GaAs (space group F-43m, cubic), As-site C impurity at the Lomer edge dislocation with Ga core, Burgers vector 1/2⟨110⟩, line along ⟨110⟩, glide plane (001), core structure: 5/7 ring, one defect per 16.0 Å of line
functional: r²SCAN
remark: this method missed its lab check in Si; the clean dislocation would itself be charged; includes the potential of a charged line, which depends on the cell; the crystal between the cell's cores is strongly sheared
binding energy to the dislocation (positive if they attract, charge -1): 0.42 eV

Si (space group Fd-3m, cubic), S interstitial at the interstitial-type Frank partial dislocation, Burgers vector 1/3⟨111⟩, line along ⟨110⟩, fault plane (111), core structure: 5/7 ring, with every atom fourfold, one defect per 15.4 Å of line
functional: r²SCAN
remark: this method missed its lab check
binding energy to the dislocation (positive if they attract, Fermi level 0.16 eV above the valence band): 2.22 eV
binding energy to the dislocation (positive if they attract, Fermi level 0.42 eV above the valence band): 2.22 eV

SiC (space group P6_3mc, hexagonal), Mo substituting for Si at the 90° Si-core basal Shockley partial, 4H polytype, Burgers vector 1/3⟨1-100⟩, line along ⟨11-20⟩, glide plane (0001), core structure: glide set, with the double-period reconstruction, one defect per 12.3 Å of line
functional: r²SCAN
remark: this method missed its lab check in Si
binding energy to the dislocation (positive if they attract, Fermi level 0.48 eV above the valence band): 1.24 eV
binding energy to the dislocation (positive if they attract, Fermi level 2.4 eV above the valence band): 1.25 eV

Mo (space group Im-3m, cubic), Sb solute substituting for Mo at the screw dislocation with Burgers vector 1/2⟨111⟩, slip vector 1/2⟨111⟩, line sense along ⟨111⟩, one defect per 8.1 Å of dislocation length
functional: r²SCAN on PBEsol geometries
remark: this method missed its lab check in other metals
binding energy to the dislocation (positive if they attract): 0.68 eV

GaN (space group P63mc), Al on Ga's site at the threading edge (a-type) dislocation, Burgers vector 1/3⟨11-20⟩, line along [0001], glide plane (1-100), core structure: 8 ring, one defect per 10.4 Å of line
functional: HSE06 on r²SCAN geometries
remark: the same calculation in r2SCAN missed its lab check in Si; the clean core has a lower form, which was corrected for; the core shifts or is rebuilt, so it depends on the defects' spacing
binding energy to the dislocation (positive if they attract, charge 0): 0.23 eV